1. orthorhombic Ga₆AlNSb₆ (Imm2): DFT (r2SCAN) crystal density 5.523 g/cc, ⟨dNN⟩ 2.450 Å, a-axis length 4.161 Å, unit-cell edge length b 29.57 Å, length of lattice vector c 5.815 Å, mean bond length between the N site and its 4 nearest neighbours 2.132 Å
2. hexagonal WRu₅ (P6̄2m): MACE-MPA-0 (machine-learned potential) Hill shear modulus 174.7 GPa, VRH Young's modulus 452.1 GPa, elastic tensor component C11 613.0 GPa, elastic tensor component C12 241.6 GPa, elastic tensor component C13 231.0 GPa, elastic tensor component C33 662.5 GPa
3. Co6NiTa2V2 (P3m1): DFT (PBEsol) mean atomic volume 12.1 A^3/atom
4. Fe2CoPt3 (P2/m): PBEsol+DMFT largest paramagnetic-state d-shell local moment at long times 2.708 μB, highest instantaneous on-site magnetic moment of the d electrons 2.900 μB
5. tetragonal Sr₅Cu (P4/mmm): DFT (r2SCAN) mean atomic volume 45.0 A^3/atom
6. C22H12O4 (P-1): DFT (LDA) effective mass of electrons 2.99 m₀
7. monoclinic CsRbK₄Cl₆ (C2/m): PET-OMat-S (machine-learned potential) incompressibility 15 GPa
8. Ba4Ni (Pm-3m): DFT (PBEsol) D(E) averaged from about 0.2 eV below to about 0.2 eV above EF 0.828 states/eV per atom, Hill shear modulus 9.76 GPa, VRH Young's modulus 24.02 GPa, elastic tensor component C11 26.95 GPa, elastic tensor component C12 8.79 GPa, elastic tensor component C44 10.24 GPa
9. cubic cesium hexafluorosilicate (Fm3̄m): DFT (LDA) calculated electronic band gap 7.46 eV
10. VCoFe6Pt2Ni6 (Cm): DFT (PBEsol) (remark: doubtful) D(E) averaged from about 0.4 eV below to about 0.4 eV above EF 1.050 states/eV per atom, degree of spin polarisation around EF -40.83 %, maximum spin magnetic moment on a single atom 2.657 μB
11. IrPd2 (I4/mmm), at 12 GPa: PET-MAD-S 1.6 (machine-learned potential) mean atomic volume 13.9 A^3/atom
12. tetragonal Nb₄MnCrB₄ (P4/m): OFR2 mean atomic volume 11.2 A^3/atom
13. monoclinic In₃Sn₄ (C2/m): PET-OMAD-S (machine-learned potential) formation energy 0.08 eV per atom
14. orthorhombic KNa₄Br₅ (Immm): PET-OMat-S (machine-learned potential) formation energy -1.71 eV per atom
15. tetragonal W₅Ni₄ (I4/mmm): DFT (PBEsol) formation energy 0.11 eV per atom
16. C18H4Cl4N4S4 (P-1): GAM (remark: doubtful: it includes the strain energy of another functional's geometry) formation energy -0.01 eV per atom